Computed values

We ran HSE on the (001) surface of BaNCOI (space group Pnma) (11.8 Å film) and found that its surface energy per unit area is 0.3 J/m^2.

When the (110) facet of Mn₃Au₄ (space group I4/mmm, tetragonal) (9.3 Å thick) is calculated with GAM (remark: not the ground state; doubtful: it includes the strain energy of another functional's geometry), the surface energy per unit area is 0.6 J/m^2.

We ran PET-MAD-S 1.6 (machine-learned potential) on the (100) facet of Cu₂AlBS₄ (space group I4̄, tetragonal) (12.7 Å thick) (remark: doubtful: the cells may differ in a second way, such as a distortion that only some of them made, so their differences needn't come from the stated change) and found that its surface energy per unit area is 1.1 J/m^2.

When the (110) surface of YHfIr2 (space group P4/mmm) (6.8 Å film) is calculated with GGA-PBEsol, the surface energy per unit area is 1.7 J/m^2.

We ran r²SCAN on the (100) surface of PtNi2 (space group C2/m) (15.4 Å film) and found that its surface energy per unit area is 2.2 J/m^2.

We ran GGA-PBEsol on the (110) facet of FeCoPdNi (space group P4mm, tetragonal) (3.6 Å thick) and found that its surface energy per unit area is 2.3 J/m^2.

We ran vdW-DF2 on the (100) facet of In₂GeSTe₂ (space group I4mm, tetragonal) (8.4 Å thick) (remark: doubtful: it includes the strain energy of another functional's geometry) and found that its surface energy per unit area is 0.0 J/m^2.

We ran GGA-PBEsol on the (100) surface of In3Al2N2P3 (space group Imm2) (7.5 Å film) and found that its surface energy per unit area is 0.8 J/m^2.

We ran r²SCAN on the (100) facet of Co₂PtSi₂ (space group P4/mbm, tetragonal) (6.6 Å thick) and found that its surface energy per unit area is 1.9 J/m^2.

When the (101̄0) facet of Fe₃Sn (space group P6₃/mmc, hexagonal) (9.3 Å thick) is calculated with r²SCAN (remark: doubtful: it includes the strain energy of another functional's geometry), the surface energy per unit area is 1.1 J/m^2.

When the (110) facet of Ir₃PtGa₄ (space group P4/mmm, tetragonal) (4.1 Å thick) is calculated with GGA-PBEsol, the surface energy per unit area is 1.9 J/m^2.

We ran HSE on the (110) facet of BaAg₃Sb₂ (space group C2/m, monoclinic) (13.2 Å thick) (remark: doubtful: it includes the strain energy of another functional's geometry) and found that its surface energy per unit area is 0.5 J/m^2.

When the (010) facet of ZrO₂ (space group C2/m, monoclinic) (7.4 Å thick) is calculated with vdW-DF3-opt1 (remark: doubtful: it includes the strain energy of another functional's geometry), the surface energy per unit area is 1.6 J/m^2. As measured, ZrO2 (monoclinic, P21/c) has a mean surface energy of 2.9 J/m² (surface enthalpy, hydrated surface, averaged over facets, calorimetry on nanoparticles).

When the (001) surface of MoSn2O6 (space group P42/mnm) (9.7 Å film) is calculated with MACE-MPA-0 (machine-learned potential), the surface energy per unit area is 1.0 J/m^2.

We ran PET-OMat-S (machine-learned potential) on the (0001) surface of Mn3Co (space group P63/mmc) (5.8 Å film) and found that its surface energy per unit area is 2.7 J/m^2.

When the (110) facet of YPtPdIn (space group F4̄3m, cubic) (7.1 Å thick) is calculated with HSE (remark: doubtful: it includes the strain energy of another functional's geometry), the surface energy per unit area is 1.1 J/m^2.

We ran PET-MAD-S 1.6 (machine-learned potential) on the (0001) facet of Mg₃Au₂Ag₂ (space group R3̄m, rhombohedral) (13.4 Å thick) and found that its surface energy per unit area is 1.0 J/m^2.

When the (001) facet of AgCu (space group Cmmm, orthorhombic) (6.9 Å thick) is calculated with EAM (force field), the surface energy per unit area is 1.2 J/m^2.

When the (110) surface of IrRh3 (space group Pmmm) (4.4 Å film) is calculated with SOGGA (remark: doubtful: it includes the strain energy of another functional's geometry), the surface energy per unit area is 2.7 J/m^2.

We ran r²SCAN on the (101) facet of CaLaCo₄As₄ (space group P4/mmm, tetragonal) (3.7 Å thick) (remark: doubtful) and found that its surface energy per unit area is 1.0 J/m^2.

When the (112̄0) facet of GaAlSe₃ (space group R3c, rhombohedral) (9.7 Å thick) is calculated with GGA-PBEsol (remark: doubtful: the cells may differ in a second way, such as a distortion that only some of them made, so their differences needn't come from the stated change), the surface energy per unit area is 0.5 J/m^2.

We ran r2SCAN+rVV10 on the (010) surface of Mg2C3 (space group C2/m) (11.6 Å film) (remark: doubtful: it includes the strain energy of another functional's geometry) and found that its surface energy per unit area is 1.0 J/m^2.

When the (101̄1) facet of Fe₂CoNi₂ (space group R3̄m, rhombohedral) (8.6 Å thick) is calculated with r²SCAN, the surface energy per unit area is 2.4 J/m^2.

When the (100) facet of LaRhNiP₂ (space group P4/nmm, tetragonal) (6.1 Å thick) is calculated with HSE (remark: doubtful: it includes the strain energy of another functional's geometry), the surface energy per unit area is 1.1 J/m^2.